According to hybrid DFT (HSE06), MgFe2O3 (No. 12) (remark: not the ground state; doubtful) has a formation energy per atom of -1.9 eV atom⁻¹. According to rVV10, CdAt2 (P42/nmc) has a formation energy per atom of -0.6 eV atom⁻¹.